Calculated properties

We ran HSE06 on r2SCAN geometries on an O atom (bonded to 3 In; 3.94 Å from the defect) at an O vacancy holding one H (charge -1; as H on metal; the missing O was bonded to 3 In; nearest metals In at 2.0 Å, In at 2.0 Å, In at 2.2 Å, In at 3.3 Å and In at 3.8 Å) in amorphous indium zinc oxide with an atomic In:Zn ratio of 2:1 (remark: such values missed their lab check; a learned potential made the glass; the structure isn't a minimum in HSE06; it may ionize in a larger cell; metals trap two of the electrons, and in HSE06 such forms are almost never as stable as charge +1; includes a lasting rearrangement of the glass) and found that its electric quadrupole coupling constant C_Q of the O-17 nucleus is 4.87 MHz.

We ran r2SCAN on the point defect S_O in ordered Hf0.5Zr0.5O2 in Pc (polar orthorhombic phase, Hf and Zr in alternate (001) planes, charge +2, on the O site with 2 Hf at 2.04 to 2.13 Å and 1 Zr at 2.17 Å) (remark: such values missed their lab check) and found that its initial-state O 1s core-level shift ΔEB with respect to the perfect crystal for the atom at 1.7 Å from the defect centre is 2.52 eV, its initial-state O 1s core-level binding energy shift relative to the pristine crystal, averaged over 2 atoms at 2.7 Å from the defect center (lower value of 2 inequivalent site types at that distance) is 0.34 eV, its O 1s BE(defective) − BE(pristine), initial state only, single atom, higher-valued of 2 kinds of site at 2.7 Å from the defect centre is 0.61 eV, its mean initial-state O 1s binding energy shift of 2 atoms at 2.8 Å from the defect centre, relative to the pristine crystal is 0.24 eV, its initial-state O 1s core-level shift ΔEB with respect to the perfect crystal for the atom at 3.0 Å from the defect centre is 0.36 eV and its initial-state ΔEB(O 1s), defective minus perfect crystal, for a single atom 3.1 Å from the defect centre (lower signed value of 2 site types there) is 0.21 eV.